DFT results

Ru5WSi4 [#123] by GGA-PBEsol => K0 290 GPa